Computed values

1. α-cristobalite SiO2(101) with 4.9 single silanols per nm², Ni atom (in CHNiO2; bonded to 2 O and C, and to 2 O of the surface) of the adsorbed product of the step O-Ni(C5H5)* + HCOOH → O-Ni(O2CH)* + CpH (earlier: NiCp2 binds at O-H and loses Cp as CpH), coverage 0.61 per nm²: r²SCAN+rVV10 (remark: the product may have lower forms) min. Ni-O bond distance 2.02 Å, maximum bond distance r_max(Ni–O) 2.03 Å, Ni-C bond distance 2.34 Å, shortest adsorbate–surface Ni–O distance 1.80 Å, d_max(Ni–O) to the surface 2.07 Å, Δz above the uppermost heavy atom of the adsorbate-free surface 0.6 Å